- c-BN, Fe at the B position (Fe$_\text{B}$), -1 charge state, S = 2, approximate D2d symmetry: PBEsol on HSE06 geometries (remark: not a gapped ground state in this method) net spin on all the B atoms 0.26 electrons, net spin on all the Fe atoms 3.02 electrons, net spin on all the N atoms 0.72 electrons